Formula; Symmetry; System; Functional; Remark; Result
Y-Zr-Rh compound Y₃ZrRh₄; P4/mmm; ε_biax = +2% in the (001) plane, all other strains zero; PBEsol; doubtful; ΔE vs. the undeformed cell 13.26 meV per atom
BaAgBi; P63/mmc; -; M06-2X; doubtful; calculated minimum direct energy gap 2.374 eV